Calculated properties

When SiFI2 adsorbed on Si-terminated NbSi2(10-12) is calculated with rev-vdW-DF2 (remark: some starts fell apart, so it may be short-lived), the shortest bond from adsorbate Si to surface Nb is 2.56 Å, the shortest bond from adsorbate I to surface Si is 3.08 Å, the shortest bond from adsorbate I to surface Nb is 3.12 Å, the F-Si bond length within the adsorbate is 1.62 Å and the longest Si-I bond length within the adsorbate is 2.70 Å.